* Ti4CuTe8 (#216): PET-OMat-S (machine-learned potential) polycrystalline longitudinal elastic wave velocity v_l 3.276 km s⁻¹, transverse wave speed c_T in a polycrystalline solid 1.773 km s⁻¹, θ_D from elastic constants 196.2 K
* CsLi3Ta4Se12 (#204): MACE-MPA-0 (machine-learned potential) polycrystalline longitudinal elastic wave velocity v_l 3.493 km s⁻¹, transverse wave speed c_T in a polycrystalline solid 1.907 km s⁻¹, θ_D from elastic constants 220.4 K
* ScTi2As (#63): DFT (r2SCAN) polycrystalline longitudinal elastic wave velocity v_l 6.301 km s⁻¹, transverse wave speed c_T in a polycrystalline solid 3.683 km s⁻¹, θ_D from elastic constants 463.0 K
* V2Fe (#139), using the V2Ru cell parameters: DFT (r2SCAN) (remark: doubtful) polycrystalline longitudinal elastic wave velocity v_l 6.237 km s⁻¹, transverse wave speed c_T in a polycrystalline solid 3.736 km s⁻¹, θ_D from elastic constants 520.7 K
* Hf6AlGaN (#216): PET-OMat-S (machine-learned potential) polycrystalline longitudinal elastic wave velocity v_l 4.101 km s⁻¹, transverse wave speed c_T in a polycrystalline solid 2.047 km s⁻¹, θ_D from elastic constants 258.2 K
* Sn3GeSi2 (#21): PET-OMat-S (machine-learned potential) polycrystalline longitudinal elastic wave velocity v_l 4.427 km s⁻¹, transverse wave speed c_T in a polycrystalline solid 2.642 km s⁻¹, θ_D from elastic constants 284.5 K
* GdPdAl (#62): DFT-PBEsol polycrystalline longitudinal elastic wave velocity v_l 4.217 km s⁻¹, transverse wave speed c_T in a polycrystalline solid 2.034 km s⁻¹, θ_D from elastic constants 252.4 K
* NbMn3Te4 (#215): PET-OMat-S (machine-learned potential) polycrystalline longitudinal elastic wave velocity v_l 2.384 km s⁻¹, transverse wave speed c_T in a polycrystalline solid 1.024 km s⁻¹, θ_D from elastic constants 111.8 K